Calculated properties

rev-vdW-DF2 on r2SCAN+rVV10 geometries predicts that free-standing defect-free h-BN monolayer with one Ru adatom, at 2% biaxial tensile strain (remark: not checked against measurements) has a barrier to pass through the sheet from where it lands of 5.03 eV.

HSE06 (relaxed in HSE06) + transition-state theory with r2SCAN prefactors gives V_O in a-In-Ga-Zn-O (In:Ga:Zn = 5:1:6) (162-atom model no. 3) (remark: a learned potential made the glass; not checked against measurements; the highest saddle's energy is only estimated; corrected for the glass's own relaxation) a log10 of the defect's diffusivity in cm²/s (charge +2, at 100 °C) of -22.2, a log10 of the defect's diffusivity in cm²/s (charge +2, at 200 °C) of -18.1, a log10 of the defect's diffusivity in cm²/s (charge +2, at 300 °C) of -15.4 and a log10 of the defect's diffusivity in cm²/s (charge +2, at 400 °C) of -13.5.